Relaxed structures from a DFT study of F on N's site next to Mn on Ga's site in GaN (P63mc)

They can include metastable forms and reference structures, such as a clean host or a free molecule. Learned potentials proposed many of the starting structures, and made any amorphous part.

A periodic cell (FGa149MnN149, charge +2, net moment 4 μB), relaxed in r2SCAN:
300
Lattice="15.919 0 0 -7.9595 13.7863 0 0 0 15.5531" pbc="T T T"
Ga -0.003 1.829 0.001
Ga 3.178 1.836 0
Ga 9.549 1.85 0.003
Ga 12.737 1.841 0.003
Ga 6.362 1.853 0.004
Ga -1.609 4.559 0.003
Ga 1.605 4.554 0.003
Ga 4.786 4.583 0.004
Ga 7.96 4.596 0.001
Ga 11.137 4.595 0.001
Ga -3.199 7.344 0.014
Ga 3.214 7.307 0.023
Ga 6.376 7.345 0.003
Ga 9.548 7.348 0.001
Ga -4.816 10.114 0.003
Ga 4.82 10.108 0.016
Ga 7.963 10.111 0.003
Ga -6.377 12.87 0.001
Ga -3.214 12.9 0.003
Ga -0.025 12.917 0.023
Ga 3.204 12.907 0.016
Ga 6.369 12.869 0.003
Ga -0.001 7.107 0.073
Ga -1.806 10.232 0.073
N 0.006 7.356 1.949
N -1.586 10.114 1.949
N 1.62 10.127 1.901
N 0 1.84 1.951
N 3.183 1.838 1.951
N 6.365 1.841 1.954
N 9.552 1.841 1.954
N 12.739 1.843 1.953
N -1.589 4.602 1.951
N 1.592 4.598 1.951
N 4.776 4.593 1.954
N 7.96 4.596 1.953
N 11.146 4.598 1.952
N 3.19 7.345 1.962
N -3.18 7.355 1.957
N 6.371 7.353 1.954
N 9.554 7.354 1.952
N -4.769 10.11 1.951
N 4.789 10.112 1.959
N 7.965 10.111 1.953
N -6.367 12.867 1.951
N -3.182 12.867 1.951
N -0.004 12.877 1.963
N 3.191 12.878 1.959
N 6.369 12.869 1.953
Ga 1.591 0.919 2.595
Ga 4.774 0.926 2.598
Ga 7.959 0.938 2.603
Ga 11.147 0.934 2.602
Ga 14.328 0.92 2.596
Ga 0.001 3.672 2.597
Ga 3.189 3.672 2.598
Ga 6.371 3.679 2.598
Ga 9.551 3.681 2.596
Ga 12.733 3.677 2.598
Ga -1.608 6.426 2.615
Ga 1.615 6.421 2.616
Ga 4.792 6.425 2.603
Ga 7.963 6.432 2.595
Ga 11.136 6.43 2.598
Ga -3.199 9.181 2.615
Ga 0.013 9.199 2.569
Ga 3.215 9.181 2.596
Ga 6.382 9.187 2.602
Ga 9.551 9.189 2.598
Ga 7.961 11.949 2.596
Ga -4.78 11.952 2.597
Ga -1.591 11.975 2.616
Ga 1.598 11.981 2.596
Ga 4.784 11.954 2.601
N 1.592 0.92 4.545
N 4.776 0.919 4.546
N 11.144 0.922 4.549
N 14.327 0.92 4.546
N 0.001 3.678 4.545
N 3.184 3.677 4.546
N 6.369 3.677 4.547
N 9.553 3.678 4.546
N 12.737 3.679 4.546
N 7.962 6.435 4.546
N 11.146 6.436 4.546
N 0.01 9.197 4.516
N 3.183 9.194 4.541
N 6.37 9.191 4.549
N 9.555 9.192 4.546
N -4.775 11.949 4.545
N 1.593 11.947 4.541
N 4.776 11.949 4.549
N 7.96 11.948 4.546
N 7.961 0.922 4.55
N -1.587 6.438 4.552
N 1.593 6.435 4.553
N 4.778 6.434 4.55
N -3.178 9.193 4.552
N -1.591 11.949 4.553
Ga 0 1.836 5.186
Ga 3.182 1.838 5.186
Ga 6.367 1.841 5.189
Ga 9.553 1.843 5.19
Ga 12.738 1.84 5.188
Ga -1.59 4.591 5.189
Ga 1.593 4.589 5.189
Ga 4.777 4.594 5.189
Ga 7.961 4.597 5.187
Ga 11.143 4.596 5.187
Ga -3.187 7.351 5.191
Ga 0.004 7.357 5.187
Ga 3.191 7.352 5.189
Ga 6.372 7.352 5.19
Ga 9.551 7.353 5.187
Ga -4.779 10.114 5.189
Ga -1.586 10.112 5.187
Ga 1.598 10.114 5.188
Ga 4.782 10.113 5.188
Ga 7.962 10.112 5.188
Ga -6.37 12.869 5.186
Ga -3.189 12.872 5.189
Ga 0.003 12.874 5.189
Ga 3.19 12.872 5.188
Ga 6.37 12.869 5.188
N -0.001 1.838 7.137
N 3.182 1.838 7.137
N 6.367 1.838 7.139
N 9.552 1.839 7.141
N 12.735 1.838 7.139
N -1.592 4.595 7.138
N 1.591 4.594 7.138
N 4.775 4.595 7.139
N 7.96 4.596 7.138
N 11.143 4.596 7.138
N -3.185 7.353 7.139
N 0.001 7.359 7.142
N 3.185 7.355 7.139
N 6.368 7.353 7.141
N 9.551 7.353 7.138
N -4.776 10.111 7.138
N -1.587 10.109 7.142
N 1.591 10.11 7.143
N 4.775 10.11 7.14
N 7.959 10.11 7.139
N -6.369 12.867 7.137
N -3.185 12.868 7.138
N 0.002 12.868 7.139
N 3.183 12.867 7.14
N 6.366 12.867 7.14
Ga 1.59 0.919 7.775
Ga 4.774 0.922 7.775
Ga 7.959 0.925 7.776
Ga 11.143 0.921 7.777
Ga 14.327 0.919 7.777
Ga -0.001 3.673 7.776
Ga 3.185 3.674 7.775
Ga 6.369 3.677 7.775
Ga 9.55 3.678 7.777
Ga 12.733 3.675 7.776
Ga -1.596 6.43 7.768
Ga 1.597 6.429 7.768
Ga 4.78 6.431 7.776
Ga 7.96 6.433 7.777
Ga 11.139 6.432 7.776
Ga -3.19 9.19 7.768
Ga 0.002 9.193 7.782
Ga 3.189 9.19 7.775
Ga 6.369 9.19 7.777
Ga 9.549 9.19 7.776
Ga 4.776 11.949 7.779
Ga 7.958 11.949 7.777
Ga -4.78 11.95 7.776
Ga -1.594 11.955 7.768
Ga 1.593 11.954 7.775
N 1.589 0.918 9.729
N 4.774 0.921 9.728
N 7.958 0.92 9.73
N 11.141 0.917 9.733
N 14.325 0.917 9.73
N -0.002 3.674 9.73
N 3.184 3.674 9.728
N 6.367 3.677 9.728
N 9.55 3.676 9.73
N 12.732 3.674 9.729
N -1.599 6.428 9.726
N 1.596 6.427 9.727
N 4.775 6.433 9.73
N 7.958 6.433 9.73
N 11.141 6.433 9.73
N -3.193 9.189 9.726
N 3.186 9.189 9.738
N 6.365 9.19 9.733
N 9.547 9.19 9.729
N -4.779 11.948 9.73
N 4.771 11.946 9.737
N 7.956 11.948 9.73
N -1.596 11.956 9.727
N 1.591 11.951 9.738
N 0 9.191 9.763
Ga -0.001 7.321 10.329
Ga -1.621 10.125 10.329
Ga 1.614 10.123 10.346
Ga -0.003 1.833 10.365
Ga 3.18 1.836 10.363
Ga 6.365 1.841 10.364
Ga 9.55 1.841 10.367
Ga 12.734 1.836 10.365
Ga -1.596 4.584 10.362
Ga 1.593 4.583 10.362
Ga 4.777 4.592 10.364
Ga 7.958 4.595 10.366
Ga 11.14 4.593 10.365
Ga -3.192 7.348 10.359
Ga 3.189 7.345 10.362
Ga 6.369 7.351 10.367
Ga 9.548 7.351 10.365
Ga -4.788 10.113 10.362
Ga 4.782 10.111 10.371
Ga 7.957 10.111 10.365
Ga -6.373 12.868 10.365
Ga -3.195 12.875 10.362
Ga -0.004 12.876 10.362
Ga 3.187 12.873 10.371
Ga 6.367 12.867 10.368
N -0.004 1.835 12.321
N 3.179 1.836 12.318
N 6.363 1.839 12.318
N 9.549 1.838 12.322
N 12.733 1.835 12.32
N -1.594 4.592 12.32
N 1.589 4.59 12.32
N 4.774 4.592 12.318
N 7.958 4.595 12.32
N 11.142 4.595 12.32
N -0.003 7.332 12.321
N 3.182 7.344 12.325
N -3.185 7.352 12.321
N 6.366 7.351 12.322
N 9.55 7.352 12.32
N -4.78 10.111 12.32
N -1.612 10.119 12.321
N 4.769 10.105 12.334
N 7.956 10.11 12.32
N -6.373 12.866 12.321
N -3.19 12.868 12.32
N -0.008 12.871 12.325
N 3.176 12.864 12.334
N 6.36 12.863 12.324
N 1.597 10.113 12.363
Ga -0.017 9.181 12.664
Ga -1.611 6.418 12.945
Ga 1.604 6.415 12.946
Ga -3.208 9.183 12.945
Ga -1.602 11.969 12.946
Ga 1.588 0.917 12.957
Ga 4.771 0.926 12.953
Ga 7.954 0.935 12.959
Ga 11.141 0.928 12.959
Ga 14.324 0.916 12.959
Ga -0.003 3.667 12.955
Ga 3.187 3.67 12.953
Ga 6.368 3.677 12.956
Ga 9.548 3.678 12.958
Ga 12.728 3.671 12.953
Ga 4.786 6.422 12.959
Ga 7.959 6.43 12.958
Ga 11.134 6.429 12.957
Ga 3.204 9.165 12.961
Ga 6.373 9.185 12.959
Ga 9.543 9.188 12.953
Ga 4.775 11.948 12.966
Ga 7.955 11.947 12.959
Ga -4.785 11.951 12.955
Ga 1.579 11.98 12.961
N 1.59 0.918 14.912
N 4.775 0.927 14.908
N 7.948 0.94 14.913
N 11.143 0.935 14.913
N 14.323 0.918 14.913
N -0.002 3.676 14.913
N 3.19 3.672 14.908
N 6.37 3.678 14.91
N 9.551 3.681 14.912
N 12.728 3.676 14.908
N -1.604 6.429 14.906
N 1.601 6.428 14.906
N 4.788 6.414 14.913
N 7.963 6.432 14.912
N 11.146 6.436 14.912
F -0.101 9.133 14.869
N 3.23 9.13 14.942
N -3.194 9.183 14.906
N 6.381 9.183 14.913
N 9.547 9.185 14.908
N -4.778 11.947 14.913
N 4.766 11.943 14.921
N 7.956 11.946 14.913
N -1.592 11.96 14.906
N 1.561 12.019 14.942
Mn 1.801 10.231 15.547

A periodic cell (FGa149MnN149, charge +1, net moment 5 μB), relaxed in r2SCAN:
300
Lattice="15.919 0 0 -7.9595 13.7863 0 0 0 15.5531" pbc="T T T"
Ga -0.001 1.841 -0.001
Ga 3.182 1.837 0.001
Ga 6.368 1.844 0.002
Ga 9.55 1.844 0.002
Ga 12.736 1.837 0.001
Ga 7.959 4.595 0
Mn -0.001 7.214 0.045
Ga -3.199 7.324 0.009
Ga 3.198 7.324 0.009
Ga 6.377 7.347 0.004
Ga 9.541 7.347 0.004
Ga -4.811 10.11 0.003
Ga 4.81 10.11 0.003
Ga 7.959 10.112 0.001
Ga -6.374 12.871 0.001
Ga -3.208 12.898 0.005
Ga -0.001 12.884 0.018
Ga 3.206 12.898 0.005
Ga 6.373 12.871 0.001
Ga -1.799 10.23 0.082
Ga 1.798 10.231 0.082
N -0.001 1.839 1.952
N 3.183 1.836 1.953
N 6.367 1.837 1.953
N 9.551 1.837 1.953
N 12.734 1.836 1.953
N -1.595 4.598 1.953
N 1.593 4.598 1.953
N 4.776 4.595 1.951
N 7.959 4.595 1.953
N 11.142 4.595 1.951
N -3.188 7.351 1.96
N 3.187 7.351 1.96
N 6.369 7.354 1.955
N 9.549 7.354 1.955
N -4.773 10.109 1.953
N -1.592 10.114 1.961
N 1.59 10.114 1.961
N 4.772 10.109 1.953
N 7.959 10.111 1.952
N -6.368 12.866 1.953
N -3.183 12.866 1.954
N -0.001 12.868 1.962
N 3.181 12.866 1.954
N 6.366 12.866 1.953
N -0.001 7.362 2.056
Ga 1.59 0.921 2.593
Ga 4.773 0.925 2.597
Ga 7.959 0.93 2.599
Ga 11.144 0.925 2.597
Ga 14.328 0.921 2.593
Ga -0.001 3.68 2.589
Ga 3.182 3.677 2.592
Ga 6.367 3.678 2.593
Ga 9.551 3.678 2.593
Ga 12.735 3.677 2.592
Ga -1.593 6.432 2.613
Ga 1.592 6.432 2.613
Ga 4.78 6.429 2.596
Ga 7.959 6.432 2.596
Ga 11.137 6.429 2.596
Ga -3.2 9.174 2.614
Ga -0.001 9.178 2.619
Ga 3.198 9.174 2.614
Ga 6.371 9.188 2.596
Ga 9.547 9.188 2.596
Ga -4.78 11.949 2.597
Ga 4.779 11.949 2.597
Ga 7.959 11.949 2.594
Ga -1.593 11.968 2.619
Ga 1.591 11.968 2.619
N 1.591 0.918 4.544
N 4.776 0.919 4.547
N 7.959 0.92 4.548
N 11.142 0.919 4.547
N 14.326 0.918 4.544
N -0.001 3.677 4.544
N 3.185 3.675 4.545
N 6.368 3.676 4.545
N 9.55 3.676 4.545
N 12.733 3.675 4.545
N 4.778 6.433 4.548
N 7.959 6.433 4.547
N 11.14 6.433 4.548
N 6.367 9.191 4.546
N 9.551 9.191 4.546
N -4.776 11.948 4.546
N 4.775 11.948 4.546
N 7.959 11.948 4.545
N -1.6 6.43 4.568
N 1.599 6.43 4.568
N -3.183 9.192 4.556
N -0.001 9.207 4.565
N 3.181 9.192 4.556
N -1.594 11.95 4.558
N 1.592 11.95 4.558
Ga -0.001 1.839 5.182
Ga 3.182 1.839 5.184
Ga 6.366 1.841 5.187
Ga 9.552 1.841 5.187
Ga 12.736 1.839 5.184
Ga -1.594 4.59 5.188
Ga 1.592 4.59 5.188
Ga 4.775 4.594 5.184
Ga 7.959 4.595 5.185
Ga 11.142 4.594 5.184
Ga -3.189 7.347 5.194
Ga 3.188 7.347 5.194
Ga -0.001 7.351 5.182
Ga 6.369 7.352 5.186
Ga 9.549 7.352 5.186
Ga -4.781 10.112 5.188
Ga -1.594 10.113 5.202
Ga 1.593 10.113 5.202
Ga 4.779 10.112 5.188
Ga 7.959 10.111 5.186
Ga -6.37 12.869 5.185
Ga -3.191 12.872 5.19
Ga -0.001 12.874 5.194
Ga 3.189 12.872 5.19
Ga 6.369 12.869 5.185
N -0.001 1.836 7.135
N 3.183 1.837 7.136
N 6.367 1.838 7.139
N 9.551 1.838 7.139
N 12.735 1.837 7.136
N -1.593 4.591 7.14
N 1.592 4.591 7.14
N 4.776 4.594 7.136
N 7.959 4.595 7.137
N 11.142 4.594 7.136
N -3.189 7.353 7.144
N -0.001 7.355 7.144
N 3.187 7.353 7.144
N 6.368 7.353 7.138
N 9.55 7.353 7.138
N -4.779 10.112 7.139
N 4.778 10.112 7.139
N 7.959 10.111 7.138
N -6.369 12.867 7.137
N -3.187 12.868 7.141
N -0.001 12.869 7.144
N 3.185 12.868 7.141
N 6.367 12.867 7.137
N -1.593 10.111 7.154
N 1.592 10.111 7.154
Ga 1.59 0.919 7.775
Ga 4.774 0.922 7.777
Ga 7.959 0.925 7.778
Ga 11.144 0.922 7.777
Ga 14.327 0.919 7.775
Ga -0.001 3.672 7.774
Ga 3.185 3.674 7.774
Ga 6.367 3.677 7.776
Ga 9.55 3.677 7.776
Ga 12.732 3.674 7.774
Ga -1.596 6.429 7.769
Ga 1.594 6.429 7.769
Ga 4.78 6.43 7.775
Ga 7.959 6.432 7.775
Ga 11.138 6.43 7.775
Ga -3.193 9.189 7.773
Ga -0.001 9.188 7.781
Ga 3.192 9.189 7.773
Ga 6.37 9.19 7.776
Ga 9.548 9.19 7.776
Ga -4.78 11.95 7.777
Ga 4.778 11.95 7.777
Ga 7.959 11.949 7.776
Ga -1.595 11.956 7.775
Ga 1.594 11.956 7.775
N 1.591 0.918 9.728
N 4.775 0.92 9.73
N 7.959 0.92 9.732
N 11.142 0.92 9.73
N 14.326 0.918 9.728
N -0.001 3.672 9.724
N 3.187 3.674 9.726
N 6.368 3.676 9.729
N 9.55 3.676 9.729
N 12.731 3.674 9.726
N -1.598 6.428 9.726
N 1.597 6.428 9.726
N 4.779 6.431 9.727
N 7.959 6.432 9.728
N 11.139 6.431 9.727
N -3.193 9.19 9.728
N 3.192 9.19 9.728
N 6.369 9.19 9.729
N 9.549 9.19 9.729
N -4.777 11.948 9.732
N 4.776 11.948 9.732
N 7.959 11.948 9.729
N -1.594 11.957 9.732
N 1.593 11.957 9.732
N -0.001 9.189 9.758
Ga -0.001 7.32 10.34
Ga -1.617 10.123 10.331
Ga 1.616 10.123 10.331
Ga -0.001 1.836 10.367
Ga 3.181 1.838 10.366
Ga 6.366 1.841 10.367
Ga 9.552 1.841 10.367
Ga 12.736 1.838 10.366
Ga -1.595 4.584 10.361
Ga 1.593 4.584 10.361
Ga 4.776 4.593 10.368
Ga 7.959 4.595 10.367
Ga 11.142 4.593 10.368
Ga -3.192 7.348 10.359
Ga 3.191 7.348 10.359
Ga 6.369 7.35 10.366
Ga 9.548 7.35 10.366
Ga -4.786 10.112 10.366
Ga 4.785 10.112 10.366
Ga 7.959 10.111 10.366
Ga -6.371 12.869 10.367
Ga -3.192 12.874 10.366
Ga -0.001 12.875 10.366
Ga 3.191 12.874 10.366
Ga 6.37 12.869 10.367
N -0.001 1.835 12.32
N 3.183 1.835 12.319
N 6.367 1.837 12.322
N 9.55 1.837 12.322
N 12.735 1.835 12.319
N -1.593 4.585 12.308
N 1.591 4.585 12.308
N 4.775 4.595 12.321
N 7.959 4.595 12.321
N 11.143 4.595 12.321
N -0.001 7.334 12.331
N -3.194 7.356 12.308
N 3.192 7.356 12.308
N 6.369 7.353 12.319
N 9.548 7.353 12.319
N -4.778 10.111 12.323
N -1.606 10.118 12.32
N 1.605 10.118 12.32
N 4.776 10.111 12.323
N 7.959 10.111 12.32
N -6.368 12.867 12.322
N -3.186 12.867 12.323
N -0.001 12.866 12.326
N 3.184 12.867 12.323
N 6.367 12.867 12.322
Ga -0.001 9.188 12.662
Ga -3.201 9.178 12.947
Ga 3.199 9.178 12.947
Ga 1.59 0.92 12.96
Ga 4.773 0.925 12.956
Ga 7.959 0.928 12.961
Ga 11.145 0.925 12.956
Ga 14.328 0.92 12.96
Ga -0.001 3.674 12.958
Ga 3.184 3.673 12.96
Ga 6.367 3.678 12.96
Ga 9.55 3.678 12.96
Ga 12.734 3.673 12.96
Ga -1.623 6.412 12.961
Ga 1.622 6.412 12.961
Ga 4.782 6.431 12.961
Ga 7.959 6.432 12.959
Ga 11.135 6.431 12.961
Ga 6.372 9.187 12.955
Ga 9.545 9.187 12.955
Ga -4.781 11.95 12.959
Ga 4.78 11.95 12.959
Ga 7.959 11.949 12.959
Ga -1.596 11.964 12.951
Ga 1.594 11.964 12.951
N 1.592 0.917 14.913
N 4.778 0.924 14.91
N 7.959 0.916 14.915
N 11.14 0.924 14.91
N 14.326 0.917 14.913
N -0.001 3.678 14.912
N 3.195 3.66 14.911
N 6.37 3.675 14.913
N 9.547 3.675 14.913
N 12.722 3.66 14.911
N -1.687 6.39 14.873
N 1.686 6.39 14.873
N 4.798 6.435 14.913
N 7.959 6.431 14.912
N 11.119 6.435 14.913
N -3.188 9.182 14.908
N 3.186 9.182 14.908
N 6.373 9.187 14.91
N 9.544 9.187 14.91
F -0.001 9.382 14.855
N -4.775 11.946 14.916
N 4.774 11.946 14.916
N 7.959 11.947 14.913
N -1.593 11.962 14.912
N 1.591 11.962 14.912
Ga -1.608 4.586 15.548
Ga 1.606 4.586 15.548
Ga 4.778 4.593 15.55
Ga 11.14 4.593 15.55

A periodic cell (FGa149MnN149, charge -1, net moment 5 μB), relaxed in r2SCAN:
300
Lattice="15.919 0 0 -7.9595 13.7863 0 0 0 15.5531" pbc="T T T"
Ga -0.001 1.836 -0.001
Ga 3.19 1.824 0.002
Ga 6.364 1.84 -0.001
Ga 9.551 1.841 -0.001
Ga 12.732 1.832 -0.001
Ga 1.605 4.58 0
Ga 7.959 4.599 -0.001
Ga 6.367 7.356 0.001
Ga 9.552 7.357 0.001
Ga -4.734 10.106 0.005
Ga 4.766 10.11 0.01
Ga 7.968 10.109 0.002
Ga -6.365 12.861 0.004
Ga -3.175 12.854 0.007
Ga -0.011 12.868 -0.001
Ga 6.368 12.865 0.001
Mn -0.029 7.356 0.051
Ga -1.391 10.064 0.056
Ga 1.485 10.133 0.051
N -1.594 4.598 1.95
N -0.001 1.836 1.954
N 3.182 1.836 1.957
N 6.365 1.842 1.954
N 9.551 1.842 1.953
N 12.735 1.836 1.953
N 1.593 4.59 1.961
N 4.775 4.596 1.952
N 7.959 4.597 1.954
N 11.142 4.596 1.951
N -3.187 7.354 1.958
N 3.185 7.353 1.958
N 6.369 7.354 1.956
N 9.548 7.354 1.956
N -4.779 10.111 1.959
N -1.615 10.131 2.037
N 1.595 10.117 2.007
N 4.78 10.112 1.964
N 7.96 10.111 1.956
N -6.369 12.866 1.958
N -3.189 12.875 1.962
N -0.002 12.873 1.958
N 3.181 12.868 1.953
N 6.367 12.867 1.955
N -0.002 7.364 2.08
Ga 1.59 0.919 2.592
Ga 4.773 0.922 2.594
Ga 7.958 0.923 2.59
Ga 11.142 0.921 2.588
Ga 14.327 0.919 2.59
Ga -0.002 3.68 2.585
Ga 3.182 3.677 2.59
Ga 6.365 3.68 2.59
Ga 9.552 3.68 2.589
Ga 12.737 3.679 2.584
Ga -1.592 6.439 2.606
Ga 1.588 6.437 2.601
Ga 4.772 6.435 2.586
Ga 7.959 6.436 2.592
Ga 11.145 6.436 2.587
Ga -3.188 9.193 2.603
Ga -0.016 9.199 2.627
Ga 3.186 9.187 2.596
Ga 6.369 9.192 2.593
Ga 9.552 9.192 2.591
Ga -4.775 11.947 2.594
Ga 4.774 11.949 2.592
Ga 7.959 11.948 2.593
Ga -1.6 11.958 2.61
Ga 1.588 11.958 2.607
N 1.591 0.918 4.547
N 4.775 0.923 4.549
N 7.958 0.926 4.545
N 11.142 0.922 4.543
N 14.326 0.918 4.545
N -0.002 3.672 4.543
N 3.187 3.673 4.546
N 6.367 3.678 4.545
N 9.549 3.678 4.544
N 12.731 3.673 4.54
N 4.781 6.432 4.543
N 7.958 6.434 4.547
N 11.136 6.432 4.544
N 6.37 9.19 4.547
N 9.548 9.191 4.547
N 7.959 11.948 4.548
N 4.777 11.951 4.546
N -1.605 6.426 4.568
N 1.601 6.425 4.565
N -3.194 9.188 4.564
N -0.001 9.203 4.589
N 3.188 9.191 4.555
N -4.778 11.95 4.55
N -1.595 11.963 4.567
N 1.592 11.958 4.559
Ga -0.001 1.837 5.182
Ga 3.183 1.838 5.185
Ga 6.366 1.842 5.184
Ga 9.551 1.841 5.182
Ga 12.734 1.838 5.18
Ga -1.595 4.589 5.18
Ga 1.592 4.589 5.18
Ga 4.775 4.596 5.183
Ga 7.958 4.596 5.183
Ga 11.142 4.596 5.18
Ga 3.189 7.349 5.18
Ga -3.193 7.351 5.185
Ga -0.001 7.35 5.171
Ga 6.367 7.352 5.184
Ga 9.549 7.353 5.183
Ga -4.781 10.111 5.187
Ga -1.599 10.116 5.186
Ga 1.595 10.114 5.188
Ga 4.779 10.111 5.18
Ga 7.959 10.109 5.186
Ga -6.369 12.867 5.186
Ga -3.189 12.873 5.189
Ga -0.003 12.877 5.187
Ga 3.188 12.872 5.182
Ga 6.368 12.868 5.185
N 0 1.833 7.136
N 3.183 1.835 7.139
N 6.366 1.841 7.139
N 9.551 1.84 7.137
N 12.735 1.836 7.134
N -1.595 4.581 7.131
N 1.593 4.583 7.132
N 4.775 4.595 7.138
N 7.958 4.596 7.138
N 11.141 4.594 7.135
N -0.001 7.346 7.136
N 3.192 7.35 7.13
N -3.195 7.352 7.136
N 6.367 7.353 7.139
N 9.548 7.353 7.139
N -4.783 10.113 7.141
N -1.598 10.114 7.145
N 1.598 10.115 7.145
N 4.784 10.114 7.132
N 7.96 10.11 7.141
N -6.369 12.866 7.141
N -3.19 12.871 7.142
N -0.003 12.876 7.137
N 3.191 12.873 7.133
N 6.369 12.866 7.139
Ga -1.603 6.423 7.748
Ga 1.591 0.917 7.778
Ga 4.774 0.92 7.78
Ga 7.958 0.925 7.778
Ga 11.144 0.922 7.775
Ga 14.327 0.918 7.776
Ga 0 3.671 7.772
Ga 3.185 3.673 7.776
Ga 6.366 3.678 7.779
Ga 9.55 3.678 7.777
Ga 12.732 3.673 7.773
Ga 1.6 6.424 7.751
Ga 4.777 6.432 7.78
Ga 7.958 6.434 7.779
Ga 11.138 6.431 7.777
Ga -3.192 9.189 7.766
Ga -0.001 9.188 7.758
Ga 3.196 9.186 7.757
Ga 6.369 9.191 7.779
Ga 9.55 9.19 7.781
Ga -4.778 11.948 7.782
Ga 4.777 11.948 7.777
Ga 7.959 11.947 7.78
Ga -1.594 11.955 7.767
Ga 1.594 11.962 7.757
N 1.593 0.915 9.731
N 4.777 0.918 9.733
N 7.957 0.925 9.731
N 11.142 0.922 9.728
N 14.326 0.916 9.729
N 0 3.67 9.722
N 3.188 3.669 9.727
N 6.366 3.678 9.732
N 9.549 3.677 9.73
N 12.727 3.669 9.724
N -1.617 6.413 9.692
N 1.611 6.415 9.697
N 4.775 6.433 9.732
N 7.957 6.434 9.731
N 11.136 6.431 9.728
N -3.192 9.188 9.717
N 0.003 9.185 9.725
N 3.204 9.184 9.702
N 6.37 9.191 9.733
N 9.552 9.19 9.735
N -4.775 11.945 9.735
N 4.776 11.946 9.73
N 7.96 11.946 9.733
N -1.593 11.957 9.72
N 1.594 11.975 9.701
Ga -0.005 7.296 10.283
Ga -1.611 10.12 10.322
Ga 1.629 10.134 10.286
Ga 0 1.835 10.37
Ga 3.184 1.835 10.373
Ga 6.365 1.841 10.374
Ga 9.551 1.84 10.371
Ga 12.734 1.836 10.37
Ga -1.597 4.583 10.358
Ga 1.595 4.586 10.365
Ga 4.773 4.596 10.374
Ga 7.957 4.597 10.372
Ga 11.142 4.595 10.371
Ga -3.188 7.35 10.36
Ga 3.18 7.354 10.369
Ga 6.365 7.352 10.374
Ga 9.549 7.352 10.374
Ga -4.775 10.107 10.379
Ga 4.778 10.107 10.376
Ga 7.961 10.108 10.376
Ga -6.366 12.865 10.374
Ga -3.184 12.868 10.375
Ga -0.001 12.872 10.365
Ga 3.187 12.873 10.366
Ga 6.368 12.865 10.372
N -0.018 7.279 12.21
N 1.628 10.15 12.219
N 0.001 1.829 12.321
N 3.187 1.83 12.323
N 6.365 1.84 12.325
N 9.55 1.84 12.323
N 12.734 1.832 12.321
N -1.596 4.573 12.303
N 1.592 4.58 12.308
N 4.77 4.599 12.325
N 7.957 4.597 12.324
N 11.143 4.596 12.322
N -3.191 7.359 12.304
N 3.171 7.367 12.318
N 6.363 7.354 12.325
N 9.549 7.353 12.324
N -4.761 10.105 12.33
N -1.59 10.112 12.294
N 4.771 10.107 12.329
N 7.963 10.107 12.327
N -6.364 12.861 12.326
N -3.176 12.858 12.325
N -0.003 12.87 12.315
N 3.186 12.87 12.318
N 6.368 12.863 12.323
Ga 0.029 9.157 12.569
Ga -1.608 6.416 12.944
Ga 1.589 11.95 12.945
Ga 1.594 0.914 12.965
Ga 4.778 0.912 12.968
Ga 7.958 0.921 12.964
Ga 11.142 0.918 12.963
Ga 14.327 0.916 12.963
Ga 0 3.673 12.96
Ga 3.18 3.671 12.967
Ga 6.363 3.681 12.965
Ga 9.551 3.679 12.964
Ga 12.735 3.671 12.963
Ga 1.586 6.422 12.977
Ga 4.761 6.443 12.968
Ga 7.956 6.437 12.966
Ga 11.146 6.438 12.966
Ga -3.165 9.183 12.99
Ga 3.162 9.201 12.988
Ga 6.365 9.192 12.969
Ga 9.56 9.191 12.97
Ga -4.769 11.943 12.97
Ga -1.583 11.943 12.986
Ga 4.774 11.945 12.965
Ga 7.961 11.945 12.965
F 0.782 8.698 14.23
N 1.592 0.911 14.917
N 4.78 0.911 14.918
N 7.96 0.926 14.915
N 11.139 0.913 14.915
N 14.326 0.913 14.915
N 3.199 3.645 14.916
N -0.001 3.664 14.912
N 6.368 3.68 14.916
N 9.551 3.68 14.915
N 12.726 3.659 14.913
N 1.665 6.35 14.896
N -1.666 6.39 14.861
N 4.785 6.443 14.917
N 7.96 6.438 14.917
N 11.132 6.441 14.916
N -3.126 9.208 14.933
N 6.371 9.197 14.92
N 9.568 9.197 14.921
N -4.774 11.947 14.92
N 7.96 11.947 14.917
N -1.595 11.954 14.924
N 1.584 11.954 14.898
N 4.777 11.951 14.917
N 3.166 9.228 14.95
Ga -1.596 4.601 15.54
Ga 4.769 4.601 15.548
Ga 11.148 4.602 15.548
Ga -3.169 7.359 15.548
Ga 3.161 7.354 15.545
Ga 3.18 12.859 15.55
